Task: estimate the DFT-LDA result for AgCoRhF6 (space group P312, trigonal).
Answer: net magnetic moment 0.33 μB/atom

Q: What does AM05 give for LaCoZn3 (space group Pm-3m, cubic)?
A: The density of states within about 0.2 eV of the Fermi level is 0.810 states/eV per atom and the largest spin moment on one atom is 0.000 μB.

Task: estimate the HSE result for Hf2OF5 (space group Immm, orthorhombic).
Answer: calculated band gap 0.00 eV

Q: What does HSE give for ZnSc2O (space group R-3m) (on the lattice of MgSc2O)?
A: The elastic constant C13 is 19.76 GPa, the elastic constant C33 is 83.86 GPa, the elastic constant C44 is 40.63 GPa, the Poisson's ratio (Hill average) is 0.181, the longitudinal speed of sound in a polycrystal is 5.330 km/s and the transverse speed of sound in a polycrystal is 3.325 km/s.

Q: What does r2SCAN+rVV10 give for MnRu5Si4 (space group P4/mmm, tetragonal) (remark: not the ground state; doubtful: it includes the strain energy of another functional's geometry)?
A: The formation energy is -0.59 eV/atom.

Task: estimate the WC result for TiRuIr2Si5 (space group P3m1, trigonal) (on the lattice of TiRuNi2Si5).
Answer: density of states within about 0.2 eV of the Fermi level 0.499 states/eV per atom

Task: estimate the HSE result for YNi2C2 (space group Fddd, orthorhombic).
Answer: density of states within about 0.2 eV of the Fermi level 0.334 states/eV per atom

Task: estimate the GGA-PBEsol result for FeAlGe (space group Pnma, orthorhombic).
Answer: lowest optical phonon at the zone centre (negative if imaginary) 110.8 cm⁻¹

Task: estimate the GGA-PBEsol result for LaSmRh4Si4 (space group Cmmm, orthorhombic).
Answer: longest distance from Rh to its first shell of neighbours 2.392 Å

Q: What does LAK give for PbMgSeTe (space group P2/m, monoclinic) (remark: doubtful: it includes the strain energy of another functional's geometry)?
A: The formation energy is -0.73 eV/atom.

Q: What does HSE give for ordered LaCuAl0.5In0.5Ga2 (space group Pmm2, orthorhombic)?
A: The density of states within about 0.2 eV of the Fermi level is 0.227 states/eV per atom.

Task: estimate the rev-vdW-DF2 result for Pb3CdSe4 (space group Amm2, orthorhombic) (at 4 GPa) (remark: doubtful).
Answer: refractive index at 589 nm 4.947 and extinction coefficient at 589 nm 2.515

Task: estimate the GGA-PBEsol result for Pb2TiSnO6 (space group Fm-3m).
Answer: mean electron effective mass 0.28 m_e

Task: estimate the BEEF-vdW result for CdZn4Se3Te2 (space group Cm).
Answer: volume 27.6 Å³/atom

Q: What does GGA-PBEsol give for La2Pt4InSn3 (space group P-4m2)?
A: The formation energy is -0.88 eV/atom.

Q: What does GGA-PBEsol give for ordered In0.2Ga0.8P0.8Sb0.2 (space group Imm2, orthorhombic) (+1% biaxial strain in the (001) plane)?
A: The energy relative to the unstrained cell is 1.458 meV/atom and the mean in-plane stress, positive in tension is 1.108 GPa.